{"compound": "ordered In0.75Al0.25P", "space_group": "I-42m", "method": "AFQMC on cohesion (against r²SCAN)", "AFQMC correction to E_coh [eV per atom]": 0.11}
{"compound": "CsLiZn3O4", "space_group": "Cm", "method": "AFQMC on cohesion (against r²SCAN)", "AFQMC correction to E_coh [eV per atom]": 0.01}
{"compound": "Mg2ZnO3", "space_group": "P-3m1", "method": "AFQMC on cohesion (against r²SCAN)", "AFQMC correction to E_coh [eV per atom]": -0.07}
{"compound": "Li3BN2", "space_group": "P42/mnm", "method": "AFQMC on cohesion (against r²SCAN)", "AFQMC correction to E_coh [eV per atom]": 0.01}
{"compound": "RbInTe2", "space_group": "R-3m", "method": "AFQMC on cohesion (against r²SCAN+rVV10)", "AFQMC correction to E_coh [eV per atom]": -0.10}
{"compound": "ordered MgTe0.25Se0.5S0.25", "space_group": "I-42m", "method": "AFQMC on cohesion (against r²SCAN)", "AFQMC correction to E_coh [eV per atom]": 0.02}
{"compound": "Ca2NI", "space_group": "P63/mmc", "method": "AFQMC on cohesion (against r²SCAN)", "AFQMC correction to E_coh [eV per atom]": -0.09}
{"compound": "β-KSiH3", "space_group": "Pnma", "method": "AFQMC on cohesion (against r²SCAN)", "AFQMC correction to E_coh [eV per atom]": 0.03}
{"compound": "BaMg2O3", "space_group": "Immm", "method": "AFQMC on cohesion (against r²SCAN)", "AFQMC correction to E_coh [eV per atom]": -0.07}
{"compound": "In2TeS4", "space_group": "I4/m", "method": "AFQMC on cohesion (against r²SCAN)", "AFQMC correction to E_coh [eV per atom]": 0.10}
{"compound": "dolomite-type CaSn(BO3)2", "method": "AFQMC on cohesion (against r²SCAN)", "AFQMC correction to E_coh [eV per atom]": -0.06}
{"compound": "NaCuS2", "space_group": "Cccm", "method": "AFQMC on cohesion (against r²SCAN)", "AFQMC correction to E_coh [eV per atom]": -0.02}
{"compound": "Rb3TlF6", "space_group": "I4/mmm", "method": "AFQMC on cohesion (against r²SCAN)", "AFQMC correction to E_coh [eV per atom]": -0.02}
{"compound": "CsHPO3F", "space_group": "P-1", "method": "AFQMC on cohesion (against r²SCAN)", "AFQMC correction to E_coh [eV per atom]": -0.01}
{"compound": "tetragonal GeS2", "space_group": "I-42d", "method": "AFQMC on cohesion (against r²SCAN+rVV10)", "AFQMC correction to E_coh [eV per atom]": -0.02}
{"compound": "Sr3SnS4", "space_group": "Pmmm", "method": "AFQMC on cohesion (against r²SCAN)", "AFQMC correction to E_coh [eV per atom]": 0.04}
{"compound": "Ga2SiSe", "space_group": "I-42d", "method": "AFQMC on cohesion (against r²SCAN)", "AFQMC correction to E_coh [eV per atom]": 0.08}
{"compound": "SrH2Cl4", "space_group": "Fddd", "method": "AFQMC on cohesion (against r²SCAN+rVV10)", "AFQMC correction to E_coh [eV per atom]": -0.08}
{"compound": "Rb2CaF4", "space_group": "I4/mmm", "method": "AFQMC on cohesion (against r²SCAN+rVV10)", "AFQMC correction to E_coh [eV per atom]": -0.13}
{"compound": "Ca2BiGaO6", "space_group": "R3", "method": "AFQMC on cohesion (against r²SCAN)", "AFQMC correction to E_coh [eV per atom]": -0.09}
{"compound": "ZnIn2GeN4", "space_group": "I-42m", "method": "AFQMC on cohesion (against r²SCAN)", "AFQMC correction to E_coh [eV per atom]": 0.11}
{"compound": "elpasolite K2LiAlF6", "method": "AFQMC on cohesion (against r²SCAN)", "AFQMC correction to E_coh [eV per atom]": 0.03}
{"compound": "Bi2O2(SO3)", "space_group": "P1", "method": "AFQMC on cohesion (against r²SCAN)", "AFQMC correction to E_coh [eV per atom]": -0.02}
{"compound": "LiBeP", "space_group": "P4/nmm", "method": "AFQMC on cohesion (against r²SCAN)", "AFQMC correction to E_coh [eV per atom]": -0.02}